DFT results

Sc$_{3}$Ni$_{2}$Zn (P4/mmm), +2.4% (100) biaxial strain / HSE06 / density of states within about 0.2 eV of the Fermi level 0.527 states/eV per atom / energy relative to the unstrained cell 6.378 meV/atom / mean in-plane stress, positive in tension 2.945 GPa